Task: estimate the rev-vdW-DF2 on r2SCAN+rVV10 geometries result for the reaction Ta-O + HCl → Ta-Cl + H-O of one molecule with one Ta-O bond in Ta2O5 in the amorphous state (at one 1.89 Å bond picked for a low transition state, with the attacked Ta bonded to 5 O, and the leaving O to 2 Ta at an angle of 160° to the bond) (remark: not checked against measurements; a learned potential made the glass; the search is unsure in glasses with a metal).
Answer: pre-reactive complex energy relative to the separated reactants (free molecule and empty glass) 0.19 eV

Q: What does LDA give for La-substituted Pbca HfO2 (antipolar orthorhombic), La/(all cations) = 6.25%, compensating O vacancy site fraction = 1.56% (clamped to the polar phase's (001) plane at -3% biaxial strain, in its own lowest orientation, one quasi-random Hf30La2O63 cell) (remark: not checked against measurements)?
A: The shortest pseudocubic lattice parameter is 4.853 angstrom, the pseudocubic lattice parameter bpc, with apc ≤ bpc ≤ cpc is 5.055 angstrom and the longest pseudocubic lattice parameter is 5.255 angstrom.

Task: estimate the r2SCAN ΔSCF on r2SCAN+rVV10 geometries result for a C atom (bonded to O and 2 C) of intact adsorbed hexafluoroacetylacetone (enol) on bare GaAs(110) (coverage 0.74 per nm²) (remark: not checked against measurements; less sure, as electrons probably drifted into a level that the hole pulls down).
Answer: BE(C 1s) minus that of C bonded to O and 2 C in H(hfac) gas with non-H neighbors at 1.23, 1.43 and 1.54 Å -3.21 eV and final-state (screening) part of the C 1s shift (relative to C bonded to O and 2 C in gaseous Hhfac, 1.23, 1.43 and 1.54 Å from its heavy neighbours) -1.82 eV

Task: estimate the r2SCAN ΔSCF on HSE06 geometries result for a Zn atom (bonded to 4 O at 1.90 to 2.05 Å; 3.6 Å from the defect's centre; 1.2 Å into the amorphous HfO2 from the interface) at an O vacancy (charge 0; 2.4 Å into the amorphous InGaZnO4 from the interface) in a stack of amorphous HfO2 film on amorphous InGaZnO4 (remark: atoms' shifts narrowly missed their lab check; one small model of the interface; includes a wider rearrangement of the stack; atoms move off their sites; the band offset between the layers probably has the wrong sign).
Answer: ΔBE(Zn 2p) vs. the interior mean of defect-free amorphous InGaZnO4 -0.27 eV